Rb3K3Cd6As5P (space group P31m)
functional: PBEsol
energy of mixing from RbKCd2P2 and RbKCd2As2 in the P-3m1 structure: 1.039 meV/atom